ScMg8Au6 (space group R-3, rhombohedral) by r²SCAN -> reflectance at 450 nm 65 %, reflectance at 550 nm 62 %, reflectance at 633 nm 56 %, reflectance at 650 nm 56 %
LaMgAu4In2 (space group R-3m, rhombohedral) by r²SCAN -> reflectance at 450 nm 60 %, reflectance at 550 nm 63 %, reflectance at 633 nm 66 %, reflectance at 650 nm 67 %
La2PdAg (space group P21/m) by r²SCAN -> reflectance at 450 nm 42 %, reflectance at 550 nm 45 %, reflectance at 633 nm 52 %, reflectance at 650 nm 53 %
TmRu2Ge2 (space group I4/mmm, tetragonal) by r²SCAN -> reflectance at 450 nm 41 %, reflectance at 550 nm 43 %, reflectance at 633 nm 47 %, reflectance at 650 nm 46 %
CaRhPd2B (space group P4/mmm, tetragonal) by r²SCAN -> reflectance at 450 nm 59 %, reflectance at 550 nm 61 %, reflectance at 633 nm 60 %, reflectance at 650 nm 60 %
La4SnGeTe2 (space group P2/m, monoclinic) by r2SCAN+rVV10 -> reflectance at 450 nm 36 %, reflectance at 550 nm 35 %, reflectance at 633 nm 33 %, reflectance at 650 nm 33 %
SrMgPd2Al (space group I-4m2, tetragonal) by r²SCAN -> reflectance at 450 nm 52 %, reflectance at 550 nm 71 %, reflectance at 633 nm 77 %, reflectance at 650 nm 78 %
Mg14SnSb (space group P-6m2, hexagonal) by r²SCAN -> reflectance at 450 nm 83 %, reflectance at 550 nm 85 %, reflectance at 633 nm 83 %, reflectance at 650 nm 83 %
DyFe2Ge2 (space group I4/mmm, tetragonal) by r²SCAN -> reflectance at 450 nm 42 %, reflectance at 550 nm 46 %, reflectance at 633 nm 51 %, reflectance at 650 nm 52 %
Hf2Ni2Pd (space group P4/mbm, tetragonal) by r²SCAN -> reflectance at 450 nm 45 %, reflectance at 550 nm 54 %, reflectance at 633 nm 55 %, reflectance at 650 nm 55 %
Mg3Ga2Al3 (space group P63/mmc) by r²SCAN -> reflectance at 450 nm 81 %, reflectance at 550 nm 80 %, reflectance at 633 nm 77 %, reflectance at 650 nm 77 %
Fe3Co5 (space group R-3m, rhombohedral) by r²SCAN -> reflectance at 450 nm 49 %, reflectance at 550 nm 49 %, reflectance at 633 nm 54 %, reflectance at 650 nm 55 %